Computed values

crystal, space group, system, functional, remark, result
wurtzite ZnSe, No. 186, "(10-10) face, t_film = 13.8 Å", PBEsol, -, mean distance to the nearest neighbour 2.404 Å; distance between the film's outermost nuclei 11.91 Å; shortest distance between two atoms 2.325 Å
ordered AlAs0.5Sb0.5, No. 3, "Si_Al defect (site 2 of 2), 1-in-12 replacement", PBEsol, -, substitution energy 1.5 eV
Tl, No. 229, "(111) face, t_film = 9.2 Å", RPBE, doubtful, density of states within about 0.2 eV of the Fermi level 0.260 states/eV per atom
BiSbS3, No. 160, "two-dimensional crystal, 1-layer", PBE+D3, -, computed band gap 0.9 eV